First-principles data

Li₉PN₂ (space group R3̄m); r²SCAN+D3(BJ) (remark: doubtful: the cell and its end members may not have kept one structure); alloy formation enthalpy from the P6/mmm parent compounds Li₃N and Li₃P: 60.73 meV per atom